Computed values

At the r2SCAN+rVV10 level, the reaction Ti-O + H2 → Ti-H + H-O of one molecule with one Ti-O bond in glassy SrTiO₃ (at one 1.79 Å bond picked for a low transition state, with the attacked Ti bonded to 5 O, and the leaving O to 1 Ti and 3 Sr at angles of 108°, 119° and 131° to the bond, in the product) (remark: a learned potential made the glass; other bonds change too; reducing the cations instead may be far more favourable; the attacked bond doesn't fully break) shows a Bader charge of the attacked Ti of 2.19 e, a Bader charge of the leaving O of -1.37 e, a Bader charge of the molecule's attacking H of -0.58 e and a Bader charge of the transferred H of 0.61 e.